DFT results

crystal; space group; theory; resistivity–mean free path product along the worst axis [×10⁻¹⁶ Ω m²]
Mg3Pd2Ga3; Cmcm; r²SCAN; 18.6